formula  symmetry  system  functional  result
Hf3TiO8  #121  neutral H_i, 24-atom cell, from the pure elements  MACE-MPA-0+D3(BJ) (machine-learned potential)  ΔEf 0.30 eV
GaAl4As5  #44  (100) surface plane, 6.1 Å film  PBE  E_surf 0.73 J m⁻²
In2GaAlSb2As2  #25  -  PBEsol  B0 54 GPa
Sc2GaAlO6  #146  Sn_Ga, 1 in 4  HSEsol  calculated width of the largest electronic gap close to EF 3.869 eV; calculated ε(lowest unoccupied) − ε(highest occupied) 1.201 eV; total spin moment per cell 1 μ_B; largest on-site spin moment 0.164 μ_B